1. zincblende carborundum, Fe<sub>C</sub> center, q = +3, spin moment 3 μB, Fe relaxed off-site into an interstitial-vacancy-like configuration, defect density 1e20 cm⁻³, without phonon-carrier scattering: HSE06 (partly with r2SCAN force constants) + T-matrix and Boltzmann transport (remark: the same calculation in r2SCAN missed its lab check on dopants that give free carriers; leaves out scattering by the defect's spin or reorientation; may not be converged in the phonon mesh; from a small supercell, whose images affect the defect strongly) κ<sub>L</sub> (300 K, defect mass perturbation only) 286 W m-1 K-1
2. cubic C (carbon) in Fd-3m, No. 227, La<sub>C</sub> center, zero net charge, N↑ − N↓ = 1: HSE06 (partly with r2SCAN force constants) + T-matrix and Boltzmann transport (remark: the same calculation in r2SCAN missed its lab check; leaves out scattering by the defect's spin or reorientation; rough, as its electronic state depends on the k-points; the force constants are rough) k<sub>L</sub> (300 K, defect conc. 1e17 cm⁻³) 2570 W m-1 K-1, lattice thermal conductivity κ<sub>L</sub> (300 K, 1e18 defects/cm³) 2330 W m-1 K-1, κ<sub>L</sub> at room temperature with 1 × 10¹⁹ defects/cm³ 1410 W m-1 K-1, κ<sub>ph</sub> (T = 300 K, N<sub>def</sub> = 1 × 10²⁰ cm⁻³) 394 W m-1 K-1
3. wurtzite ZnO in P63mc, interstitial Ni, charge +2, 2 unpaired electrons, no free-carrier scattering, 1e20 defects/cm³: r2SCAN + T-matrix and Boltzmann transport (remark: this method missed its lab check on dopants that give free carriers; the defect's scattering is probably a little low; leaves out scattering by the defect's spin or reorientation) phonon thermal conductivity normal to the c-axis at room temperature 28.0 W m-1 K-1, κ<sub>L</sub> ∥ c at room temperature 30.7 W m-1 K-1
4. bixbyite diindium trioxide in Ia-3, No. 206, B<sub>In</sub> center, In site with C2 symmetry, +2 charge state, B off-center, free-carrier scattering neglected: HSE06 (partly with r2SCAN force constants) + T-matrix and Boltzmann transport (remark: the same calculation in r2SCAN missed its lab check on dopants that give free carriers; the defect's scattering is probably a little low) k<sub>L</sub> (300 K, defect conc. 1e17 cm⁻³) 12.7 W m-1 K-1, lattice thermal conductivity κ<sub>L</sub> (300 K, 1e18 defects/cm³) 12.7 W m-1 K-1, κ<sub>L</sub> at room temperature with 1 × 10¹⁹ defects/cm³ 12.2 W m-1 K-1, κ<sub>ph</sub> (T = 300 K, N<sub>def</sub> = 1 × 10²⁰ cm⁻³) 9.40 W m-1 K-1
5. 2H-aluminium nitride, Pt<sub>Al</sub> center, charge state +1, 2 unpaired electrons, free-carrier scattering neglected, defect concentration 1 × 10²⁰ cm⁻³, directionally averaged: r2SCAN + T-matrix and Boltzmann transport (remark: this method missed its lab check on dopants that give free carriers; leaves out scattering by the defect's spin or reorientation) κ<sub>L</sub> (300 K, defect mass perturbation only) 120 W m-1 K-1
6. beta-trisilicon tetranitride, Hf<sub>Si</sub> center, -2 charge state, excluding phonon scattering by free carriers, isotropic average: HSE06 (partly with r2SCAN force constants) + T-matrix and Boltzmann transport (remark: the same calculation in r2SCAN missed its lab check on dopants that give free carriers; the defect's scattering is probably a little low; rough, as it's largely extrapolated to long waves; this method makes the pure crystal's conductivity far too high) κ<sub>L</sub> at room temperature with 1 × 10²¹ defects/cm³ 15.1 W m-1 K-1
7. zincblende zinc monoselenide in F-43m, No. 216, F<sub>Se</sub> center, defect charge +1, F in a relaxed off-site position, scattering by free carriers excluded, 1e20 defects per cm³: r2SCAN + T-matrix and Boltzmann transport (remark: this method missed its lab check on dopants that give free carriers; the defect's scattering is probably a little low; rough, as a distortion around the defect is nearly unstable) lattice thermal conductivity at room temperature with a boundary scattering length of 20 nm 3.03 W m-1 K-1, lattice thermal conductivity at room temperature with a boundary scattering length of 100 nm 4.73 W m-1 K-1, lattice thermal conductivity at room temperature with a boundary scattering length of 1000 nm 6.57 W m-1 K-1
8. beta-gallium sesquioxide in C2/m, No. 12, Nb<sub>Ga</sub> center, on the octahedral Ga site, q = +1, 1 unpaired e⁻, free-carrier scattering neglected, N<sub>d</sub> = 1×10²⁰ cm⁻³, averaged over directions: HSE06 (partly with r2SCAN force constants) + T-matrix and Boltzmann transport (remark: the same calculation in r2SCAN missed its lab check on dopants that give free carriers; the defect's scattering is probably a little low; leaves out scattering by the defect's spin or reorientation) lattice thermal conductivity at room temperature with a boundary scattering length of 20 nm 5.31 W m-1 K-1, lattice thermal conductivity at room temperature with a boundary scattering length of 100 nm 8.37 W m-1 K-1, lattice thermal conductivity at room temperature with a boundary scattering length of 1000 nm 12.5 W m-1 K-1
9. zincblende gallium monoarsenide in F-43m, No. 216, Sn<sub>As</sub> center, charge state +1, 2 unpaired electrons, free-carrier scattering neglected, defect concentration 1 × 10²⁰ cm⁻³: HSE06 (partly with r2SCAN force constants) + T-matrix and Boltzmann transport (remark: the same calculation in r2SCAN missed its lab check on dopants that give free carriers; leaves out scattering by the defect's spin or reorientation; rough, as its electronic state depends on the k-points) κ<sub>L</sub> (300 K, defect mass perturbation only) 40.8 W m-1 K-1
10. cubic aluminium antimonide, P<sub>Al</sub> center, net charge +1, 1 unpaired e⁻, 1E20 defects/cc, free-carrier scattering omitted: r2SCAN + T-matrix and Boltzmann transport (remark: this method missed its lab check on dopants that give free carriers; the defect's scattering is probably a little low; leaves out scattering by the defect's spin or reorientation) lattice thermal conductivity κ<sub>L</sub> at room temperature including only the force-constant perturbation of the defect 25.2 W m-1 K-1
11. sphalerite zinc telluride, H<sub>Te</sub> center, q = +1, H relaxed into a vacancy–H_i-like complex, phonon–electron scattering omitted, n<sub>def</sub> = 1 × 10^20 cm^-3: PBEsol (partly with r2SCAN force constants) + T-matrix and Boltzmann transport (remark: the same calculation in r2SCAN missed its lab check on dopants that give free carriers) κ<sub>L</sub> (300 K, defect mass perturbation only) 16.5 W m-1 K-1
12. wurtzite indium mononitride, Ti<sub>In</sub> center, q = +1, defect density 1×10²⁰ cm⁻³, without phonon-carrier scattering, orientational average: r2SCAN + T-matrix and Boltzmann transport (remark: this method missed its lab check on dopants that give free carriers; the defect's scattering is probably a little low) lattice thermal conductivity κ<sub>L</sub> at room temperature including only the force-constant perturbation of the defect 81.6 W m-1 K-1
13. rutile tin(IV) oxide, Cu<sub>i</sub> center, 1×10²⁰ defects per cm³ in the +2 charge state, 1 unpaired spin each, without phonon-carrier scattering, isotropic average: PBEsol (partly with r2SCAN force constants) + T-matrix and Boltzmann transport (remark: the same calculation in r2SCAN missed its lab check on dopants that give free carriers; the defect's scattering is probably a little low; leaves out scattering by the defect's spin or reorientation) lattice thermal conductivity at room temperature with a boundary scattering length of 20 nm 8.36 W m-1 K-1, lattice thermal conductivity at room temperature with a boundary scattering length of 100 nm 13.4 W m-1 K-1, lattice thermal conductivity at room temperature with a boundary scattering length of 1000 nm 19.1 W m-1 K-1
14. rhombohedral ZnInGaO<sub>4</sub> (IGZO) in R3m, No. 160, Gd<sub>Zn</sub> center, modeled as ordered, net charge +1 per defect, ignoring phonon scattering by free carriers, mean over all directions: HSE06 (partly with r2SCAN force constants) + T-matrix and Boltzmann transport (remark: the same calculation in r2SCAN missed its lab check on dopants that give free carriers; the defect's scattering is probably a little low; the real, disordered material conducts heat much less well) k<sub>L</sub> (300 K, defect conc. 1e17 cm⁻³) 24.6 W m-1 K-1, lattice thermal conductivity κ<sub>L</sub> (300 K, 1e18 defects/cm³) 24.4 W m-1 K-1, κ<sub>L</sub> at room temperature with 1 × 10¹⁹ defects/cm³ 22.8 W m-1 K-1, κ<sub>ph</sub> (T = 300 K, N<sub>def</sub> = 1 × 10²⁰ cm⁻³) 17.1 W m-1 K-1, κ<sub>L</sub> at room temperature with 1 × 10²¹ defects/cm³ 8.87 W m-1 K-1
15. cubic BAs in F-43m, interstitial P, charge +1, no free-carrier scattering: PBEsol (partly with r2SCAN force constants) + T-matrix and Boltzmann transport (remark: the same calculation in r2SCAN missed its lab check on dopants that give free carriers; from a small supercell, whose images affect the defect strongly) k<sub>L</sub> (300 K, defect conc. 1e17 cm⁻³) 1220 W m-1 K-1, lattice thermal conductivity κ<sub>L</sub> (300 K, 1e18 defects/cm³) 1000 W m-1 K-1, κ<sub>L</sub> at room temperature with 1 × 10¹⁹ defects/cm³ 402 W m-1 K-1, κ<sub>ph</sub> (T = 300 K, N<sub>def</sub> = 1 × 10²⁰ cm⁻³) 82.4 W m-1 K-1
16. gallium(III) antimonide-I, Mn<sub>Ga</sub> center, charge state -1, 5 unpaired electrons, free-carrier scattering neglected, defect concentration 1 × 10²⁰ cm⁻³: PBEsol (partly with r2SCAN force constants) + T-matrix and Boltzmann transport (remark: the same calculation in r2SCAN missed its lab check on dopants that give free carriers; the defect's scattering is probably a little low; leaves out scattering by the defect's spin or reorientation; the host's gap nearly or wholly closes in this functional) lattice thermal conductivity κ<sub>L</sub> at room temperature including only the force-constant perturbation of the defect 17.0 W m-1 K-1
17. monoclinic HfO2 in P21/c, Mg on Hf's site, charge +1, 1 unpaired electron, no free-carrier scattering, 1e20 defects/cm³, axes a < b < c: PBEsol (partly with r2SCAN force constants) + T-matrix and Boltzmann transport (remark: the same calculation in r2SCAN missed its lab check on dopants that give free carriers; the defect's scattering is probably a little low; leaves out scattering by the defect's spin or reorientation; the host's anharmonic force constants fit less well than usual; rough, as a distortion around the defect is nearly unstable) lattice thermal conductivity κ<sub>lat</sub> in the [100] direction at room temperature 8.21 W m-1 K-1, b-axis lattice thermal conductivity κ<sub>lat</sub> at room temperature 8.66 W m-1 K-1, lattice thermal conductivity perpendicular to the ab plane at room temperature 7.25 W m-1 K-1
18. zincblende Ge<sub>0.5</sub>Si<sub>0.5</sub>, Au<sub>Ge</sub> center, ordered model, q = +1, without phonon-carrier scattering: PBEsol (partly with r2SCAN force constants) + T-matrix and Boltzmann transport (remark: the same calculation in r2SCAN missed its lab check on dopants that give free carriers; rough, as its electronic state depends on the k-points; the real, disordered material conducts heat much less well; the force constants are rough) k<sub>L</sub> (300 K, defect conc. 1e17 cm⁻³) 105 W m-1 K-1, lattice thermal conductivity κ<sub>L</sub> (300 K, 1e18 defects/cm³) 89.3 W m-1 K-1, κ<sub>L</sub> at room temperature with 1 × 10¹⁹ defects/cm³ 54.6 W m-1 K-1, κ<sub>ph</sub> (T = 300 K, N<sub>def</sub> = 1 × 10²⁰ cm⁻³) 20.9 W m-1 K-1